Computed values

Cu4 In5 Pb1 Ti6 in Amm2
functional: PET-OMat-S (machine-learned potential)
highest zone-center phonon frequency of the computed cell: 234.1 cm^-1

Si11 Sn1 in P31m, H_i⁰, 36-atom cell
functional: HSE
calculated widest band gap in the vicinity of the Fermi level: 0.424 eV
calculated electronic gap between occupied and empty levels: 0.000 eV

Co3Al2Si in P4/mmm, (110) surface, 5.9 Å film
functional: r²SCAN
mean nearest-neighbour distance: 2.380 angstrom
slab thickness between the outermost nuclei: 4.112 angstrom
minimum interatomic distance: 2.284 angstrom

La3Y2Au3, (001) film, about 11 Å thick (on the ordered crystal's own axes)
functional: GGA-PBEsol
average DOS within approximately ±0.2 eV of the Fermi level: 1.435 states/eV per atom

Cu3 Pt4 Sn1 in I4/mmm
functional: r²SCAN
formation energy from the elements: -0.30 eV atom⁻¹

Ag2 Ge1 S3 in Cmc21, Ga_Ge, 1 in 6
functional: r²SCAN
lattice parameter a: 11.71 angstrom
length of lattice vector b: 7.034 angstrom
c lattice constant: 6.488 angstrom
average distance from the dopant site to its 4 nearest neighbors: 2.291 angstrom
relative change in volume per atom: -0.456 %

C6 Si5 Sn1 in P-4m2, H_i⁰, 48-atom cell, from the pure elements
functional: LDA
remark: doubtful: it includes the strain energy of another functional's geometry
energy of formation: 1.68 eV

Co1 Mg1 Sc2 in P4/mmm
functional: HISS
magnetic moment: 0.27 μ_B/atom

YScAs in P4/nmm, (100) surface, 8.1 Å film
functional: r²SCAN
electron work function: 3.40 eV

(001) Ge4 Ni3 surface in C2/m, 9.3 Å film
functional: LDA
remark: doubtful: it includes the strain energy of another functional's geometry
E_surf: 1.50 J m-2

(101) Mg4 Pt5 Y1 surface in P4/mmm, 9.8 Å film
functional: r²SCAN+SOC
electron work function: 3.86 eV

(010) Ag1 Ni1 Se3 surface in C2/m, 11.6 Å film
functional: LDA
remark: doubtful: it includes the strain energy of another functional's geometry
E_surf: 0.98 J m-2

Mo1 O12 W4 in I4/mmm, Ta_W, 1 in 8
functional: r²SCAN
remark: doubtful
total magnetic moment per cell: 4.131 μB

(100) Ca2 Sr5 surface in C2/c, 9.1 Å film
functional: GGA-PBEsol
electron work function: 2.55 eV

Cu1 Sb3 Ta2 in P-4m2
functional: r²SCAN
volume: 19.7 Å³/atom

Ge1 O8 Zr3 in I-42m, Pb_Ge, 1 in 4
functional: r²SCAN+rVV10
calculated widest band gap in the vicinity of the Fermi level: 3.370 eV
calculated electronic gap between occupied and empty levels: 3.370 eV

Ag1 Ca1 Cu4 in F-43m, Na_Ca, 1 in 4
functional: GGA-PBEsol
energy of substitution: 1.23 eV

Al1 Ba1 F1 Ge1 in P4/nmm, Cu_i⁰, 32-atom cell
functional: PBEsol+D3(BJ)
calculated electronic gap between occupied and empty levels: 0.000 eV

(100) Fr1 H2 Na1 surface in P4/nmm, 18.0 Å film
functional: MS-PBEl
remark: doubtful: it includes the strain energy of another functional's geometry
E_surf: 0.17 J m-2

Rb4IrO4 in I4/m, (100) surface, 8.2 Å film
functional: LDA
remark: not the ground state
ionization potential (IP): 1.12 eV

Bi2 Ca5 O2 in P4/mmm
functional: GGA-PBEsol
remark: doubtful
average ε_∞: 11.51
polarization-averaged long-wavelength refractive index: 3.393

KNOF2 in Pnma, (100) surface, 3.4 Å film
functional: HSE
ionization potential (IP): 7.64 eV

Ge2 Mo1 Si4 W2 in I4mm
functional: r²SCAN
average DOS within approximately ±0.2 eV of the Fermi level: 0.087 states/eV per atom

(0001) B1 La2 Pd6 surface in P-3m1, 21.2 Å film
functional: HSE12s
calculated electronic band gap: 0.00 eV